Simulation summary

Within r²SCAN+rVV10, the reaction Sr-O + HF → Sr-F + H-O of one molecule with one Sr-O bond in vitreous SrTiO₃ (at one 2.66 Å bond picked for a low transition state, with the attacked Sr bonded to 7 O, and the leaving O to 1 Ti and 3 Sr at angles of 81°, 107° and 136° to the bond, before the molecule comes) (remark: a learned potential made the glass) is found to have an attacked-Sr Bader charge of 1.60 e and a partial charge (Bader) on the leaving O of -1.29 e.